Compound  Symmetry  System  Method  Result
Cd₂AsI  Pna2₁, no. 33  -  HSE06  calculated least direct gap 1.56 eV
CaLa₂In₃ intermetallic  P-3m1, no. 164  -  r²SCAN+rVV10  calculated band gap 0.0 eV
TaW₈ intermetallic  I4/mmm, no. 139  (110) slab  r²SCAN+rVV10  surface energy 3.8 J/m2
CuInSiS₄  I-4, no. 82  -  r²SCAN+rVV10  density 3.72 g/cm³; energy above competing phases -11 meV/atom; cohesive energy 4.11 eV/atom